Simulation summary

We ran r2SCAN on La3Nb3O11 (space group Pnnn, no. 48) and found that its net magnetic moment is 0.00 μB/atom. We ran r2SCAN on FePd2 (space group P6_3/mmc, no. 194) and found that its formation energy is -0.11 eV/atom. We ran derived from HSE06, and from the study of self-trapping (r2SCAN+rVV10, with the carrier's self-interaction removed), with any spin-orbit correction on (NH4)3CuAl4(NH3)F16 (space group P1, no. 1) and found that its calculated band gap, with any spin-orbit shift, less the depth of the self-trapped hole's level is 1.23 eV. When NiAu3Al8 (space group Pm-3m) is calculated with r2SCAN, the volume is 17.3 Å³/atom.